Within rev-vdW-DF2, solid Sn(C7H11N2)2 (C7H11N2 has SMILES CN(C)Cc1ccc[n-]1) (molecular crystal, space group P21/c, 4 formula units per primitive cell) (remark: this method missed its lab check on differences between like compounds; this functional's sublimation energies depend on the pseudopotentials) is found to have a static sublimation energy (no vibrations) of 128.1 kJ/mol, a sublimation enthalpy at 298 K (estimated as the static energy minus 2RT) of 123.1 kJ/mol, an energy to separate the crystal into unrelaxed molecules of 132.4 kJ/mol and an energy change of a free molecule on relaxing from its shape in the crystal of -4.3 kJ/mol.
Within PBE0-D4//rev-vdW-DF2, solid Os3(C5HF6N2)(CO)10H (C5HF6N2 has SMILES FC(F)(F)c1cc(C(F)(F)F)[n-]n1) (molecular crystal, space group P21/c, 4 formula units per primitive cell) (remark: the same calculation in rev-vdW-DF2 missed its lab check on differences between like compounds) is found to have a static sublimation energy (no vibrations) of 124.4 kJ/mol, a sublimation enthalpy at 298 K (estimated as the static energy minus 2RT) of 119.5 kJ/mol and a D4 dispersion part of the static sublimation energy of 149.9 kJ/mol.
Within r2SCAN+rVV10//rev-vdW-DF2, solid Ga(C4H11N)H3 (SMILES of C4H11N: CC(C)(C)N) (molecular solid, orthorhombic Pnma, 4 formula units per unit cell) (remark: the same calculation in rev-vdW-DF2 missed its lab check on differences between like compounds) is found to have a static sublimation energy (no vibrations) of 84.3 kJ/mol and a sublimation enthalpy at 298 K (estimated as the static energy minus 2RT) of 79.4 kJ/mol.
solid Ga(C3H9As)Br3 (C3H9As has SMILES C[As](C)C) (molecular solid, space group: P21/m, formula units per primitive cell: 2) was studied in r2SCAN-D4//rev-vdW-DF2 (remark: the same calculation in rev-vdW-DF2 missed its lab check on differences between like compounds), where its static sublimation energy (no vibrations) equals 107.2 kJ/mol, its sublimation enthalpy at 298 K equals 102.8 kJ/mol and its D4 dispersion part of the static sublimation energy equals 48.6 kJ/mol.
solid Ga(CH6N2)(Me)3 (CH6N2 has SMILES CNN) (molecular crystal, space group P21/c, 4 formula units per primitive cell) was studied in r2SCAN-D4//rev-vdW-DF2 (remark: the same calculation in rev-vdW-DF2 missed its lab check on differences between like compounds), where its static sublimation energy (no vibrations) equals 90.3 kJ/mol, its sublimation enthalpy at 298 K equals 85.3 kJ/mol and its D4 dispersion part of the static sublimation energy equals 37.6 kJ/mol.
Within r2SCAN+rVV10//rev-vdW-DF2, the sublimation Mg2(iPr-amd)4(s) → Mg2(iPr-amd)4(g) (molecular solid, space group: C2/c, formula units per primitive cell: 2) (remark: the same calculation in rev-vdW-DF2 missed its lab check on differences between like compounds) is found to have a static sublimation energy (no vibrations) of 176.6 kJ/mol and a sublimation enthalpy at 298 K (estimated as the static energy minus 2RT) of 171.6 kJ/mol.
the reaction (1/2) Mo2Cl10(cr) → MoCl5(g) (molecular solid, space group: C2/m, formula units per primitive cell: 3) was studied in PBE0-D4//rev-vdW-DF2 (remark: the same calculation in rev-vdW-DF2 missed its lab check on differences between like compounds; the crystal's electronic state is unsure), where its static sublimation energy (no vibrations) equals 85.5 kJ/mol and its sublimation enthalpy at 298 K equals 80.7 kJ/mol.
Within PBE0-D4//rev-vdW-DF2, solid Pd(C8H8NO)2 (C8H8NO has SMILES CC([O-])=Cc1ccccn1) (molecular solid, space group: P21/c, formula units per primitive cell: 2) (remark: the same calculation in rev-vdW-DF2 missed its lab check on differences between like compounds) is found to have a static sublimation energy (no vibrations) of 144.5 kJ/mol, a sublimation enthalpy at 298 K of 140.8 kJ/mol and a D4 dispersion part of the static sublimation energy of 167.5 kJ/mol.
the sublimation Cu2(C5H10NSe2)4(s) → Cu2(C5H10NSe2)4(g) (C5H10NSe2 has SMILES CCN(CC)C(=[Se])[Se-]) (molecular solid, space group: P21/c, formula units per primitive cell: 2) was studied in PBE0-D4//rev-vdW-DF2 (remark: the same calculation in rev-vdW-DF2 missed its lab check on differences between like compounds), where its static sublimation energy (no vibrations) equals 254.4 kJ/mol, its sublimation enthalpy at 298 K (estimated as the static energy minus 2RT) equals 249.5 kJ/mol and its D4 dispersion part of the static sublimation energy equals 237.6 kJ/mol.
Within r2SCAN-D4//rev-vdW-DF2, solid Cu(S2CNMe2)2 (molecular crystal, space group C2/c, 4 formula units per primitive cell) (remark: the same calculation in rev-vdW-DF2 missed its lab check on differences between like compounds) is found to have a static sublimation energy (no vibrations) of 147.2 kJ/mol, a sublimation enthalpy at 298 K of 142.3 kJ/mol and a D4 dispersion part of the static sublimation energy of 74.8 kJ/mol.
Within PBE0-D4//rev-vdW-DF2, solid Fe(C7H7O)2 (C7H7O has SMILES CC([O-])=C1C=CC=C1) (molecular crystal, space group P21/c, 4 formula units per primitive cell) (remark: the same calculation in rev-vdW-DF2 missed its lab check on differences between like compounds) is found to have a static sublimation energy (no vibrations) of 115.2 kJ/mol, a sublimation enthalpy at 298 K of 108.7 kJ/mol and a D4 dispersion part of the static sublimation energy of 106.5 kJ/mol.
solid Ti(C14H24N)(C7H7) (C14H24N has SMILES Cc1c(C(C)(C)C)[n-]c(C(C)(C)C)c1C, C7H7 has SMILES C1=CC=C[CH-]C=C1) (molecular crystal, space group P212121, 4 formula units per primitive cell, hypothetical packing copied from the Zr analogue) was studied in rev-vdW-DF2 (remark: this method missed its lab check on differences between like compounds; this functional's sublimation energies depend on the pseudopotentials), where its static sublimation energy (no vibrations) equals 125.2 kJ/mol, its sublimation enthalpy at 298 K (estimated as the static energy minus 2RT) equals 120.2 kJ/mol, its energy to separate the crystal into unrelaxed molecules equals 129.0 kJ/mol and its energy change of a free molecule on relaxing from its shape in the crystal equals -3.8 kJ/mol.
solid Hf(C6H6NO)2(NMe2)2 (C6H6NO has SMILES Cc1cccc([O-])n1) (molecular crystal, space group P-1, 2 formula units per primitive cell, hypothetical packing copied from the Ti analogue) was studied in r2SCAN+rVV10//rev-vdW-DF2 (remark: the same calculation in rev-vdW-DF2 missed its lab check on differences between like compounds), where its static sublimation energy (no vibrations) equals 140.0 kJ/mol and its sublimation enthalpy at 298 K (estimated as the static energy minus 2RT) equals 135.1 kJ/mol.
solid Yb(bipy)(S2CNEt2)3 (molecular crystal, space group P21/c, 4 formula units per primitive cell) was studied in r2SCAN-D4//rev-vdW-DF2 (remark: the same calculation in rev-vdW-DF2 missed its lab check on differences between like compounds), where its static sublimation energy (no vibrations) equals 242.8 kJ/mol, its sublimation enthalpy at 298 K (estimated as the static energy minus 2RT) equals 237.8 kJ/mol and its D4 dispersion part of the static sublimation energy equals 141.4 kJ/mol.
Within r2SCAN+rVV10//rev-vdW-DF2, solid Mo(C5Me5)(NtBu)Cl2 (molecular solid, SG P212121, 4 f.u./primitive cell) (remark: the same calculation in rev-vdW-DF2 missed its lab check on differences between like compounds) is found to have a static sublimation energy (no vibrations) of 117.8 kJ/mol and a sublimation enthalpy at 298 K (estimated as the static energy minus 2RT) of 112.9 kJ/mol.
solid Ni(S2CNEt2)2 (molecular solid, space group: P21/c, formula units per primitive cell: 2) was studied in PBE0-D4//rev-vdW-DF2 (remark: the same calculation in rev-vdW-DF2 missed its lab check on differences between like compounds), where its static sublimation energy (no vibrations) equals 154.9 kJ/mol, its sublimation enthalpy at 298 K equals 151.7 kJ/mol and its D4 dispersion part of the static sublimation energy equals 143.9 kJ/mol.
solid Zr(C5Me5)(iPr-famd)Cl2 (molecular crystal, space group P212121, 4 formula units per primitive cell, an ordered model of a disordered crystal) was studied in rev-vdW-DF2 (remark: this method missed its lab check on differences between like compounds; this functional's sublimation energies depend on the pseudopotentials), where its static sublimation energy (no vibrations) equals 133.3 kJ/mol, its sublimation enthalpy at 298 K (estimated as the static energy minus 2RT) equals 128.3 kJ/mol, its energy to separate the crystal into unrelaxed molecules equals 138.3 kJ/mol and its energy change of a free molecule on relaxing from its shape in the crystal equals -5.0 kJ/mol.
Within PBE0-D4//rev-vdW-DF2, solid Mo(C9H14Si)(CO)3 (C9H14Si has SMILES C[Si](C)(C)c1ccccc1) (molecular solid, space group: P-1, formula units per primitive cell: 2) (remark: the same calculation in rev-vdW-DF2 missed its lab check on differences between like compounds) is found to have a static sublimation energy (no vibrations) of 110.5 kJ/mol, a sublimation enthalpy at 298 K (estimated as the static energy minus 2RT) of 105.5 kJ/mol and a D4 dispersion part of the static sublimation energy of 103.2 kJ/mol.
the sublimation 1/2 Zn2(S2CNEt2)2(Et)2(s) → ZnC7H15NS2(g) (molecular solid, space group: P21/c, formula units per primitive cell: 2) was studied in PBE0-D4//rev-vdW-DF2 (remark: the same calculation in rev-vdW-DF2 missed its lab check on differences between like compounds), where its static sublimation energy (no vibrations) equals 117.6 kJ/mol and its sublimation enthalpy at 298 K equals 114.1 kJ/mol.
Within rev-vdW-DF2, solid Nb(NEt2)5 (molecular solid, SG P1, 3 f.u./primitive cell) (remark: this method missed its lab check on differences between like compounds; this functional's sublimation energies depend on the pseudopotentials) is found to have a static sublimation energy (no vibrations) of 139.8 kJ/mol, a sublimation enthalpy at 298 K (estimated as the static energy minus 2RT) of 134.8 kJ/mol, an energy to separate the crystal into unrelaxed molecules of 145.1 kJ/mol and an energy change of a free molecule on relaxing from its shape in the crystal of -5.3 kJ/mol.
Within r2SCAN+rVV10//rev-vdW-DF2, solid Al(PMe3)Cl3 (molecular solid, space group: P21/m, formula units per primitive cell: 2) (remark: the same calculation in rev-vdW-DF2 missed its lab check on differences between like compounds) is found to have a static sublimation energy (no vibrations) of 107.7 kJ/mol and a sublimation enthalpy at 298 K of 102.9 kJ/mol.
Within rev-vdW-DF2, solid Ti(C8H14NO2)2(OiPr)2 (C8H14NO2 has SMILES CCN(CC)C(=O)C=C(C)[O-]) (molecular solid, P21/c, 4 f.u. per primitive cell, assumed isostructural with the zirconium analogue) (remark: this method missed its lab check on differences between like compounds; this functional's sublimation energies depend on the pseudopotentials) is found to have a static sublimation energy (no vibrations) of 172.4 kJ/mol, a sublimation enthalpy at 298 K (estimated as the static energy minus 2RT) of 167.4 kJ/mol, an energy to separate the crystal into unrelaxed molecules of 192.0 kJ/mol and an energy change of a free molecule on relaxing from its shape in the crystal of -19.6 kJ/mol.
solid Sn(C5H8NS2)(Me)2Cl (C5H8NS2 has SMILES S=C([S-])N1CCCC1) (molecular crystal, space group P-1, 2 formula units per primitive cell) was studied in r2SCAN+rVV10//rev-vdW-DF2 (remark: the same calculation in rev-vdW-DF2 missed its lab check on differences between like compounds), where its static sublimation energy (no vibrations) equals 128.9 kJ/mol and its sublimation enthalpy at 298 K equals 123.9 kJ/mol.
solid Sn(dmae)2 (molecular crystal, space group Aea2, 2 formula units per primitive cell) was studied in rev-vdW-DF2 (remark: this method missed its lab check on differences between like compounds; this functional's sublimation energies depend on the pseudopotentials), where its static sublimation energy (no vibrations) equals 97.1 kJ/mol, its sublimation enthalpy at 298 K equals 92.5 kJ/mol, its energy to separate the crystal into unrelaxed molecules equals 99.9 kJ/mol and its energy change of a free molecule on relaxing from its shape in the crystal equals -2.8 kJ/mol.